Simulation summary

1. ceria (cerium dioxide) [Fm-3m, No. 225], substitutional Gd impurity at the Ce site (Gd_Ce): r²SCAN number of unpaired spins in the +2 charge state (4f electrons not counted) 1, number of unpaired spins in the +1 charge state (4f electrons not counted) 0.0, number of unpaired spins in the -1 charge state (4f electrons not counted) 0.0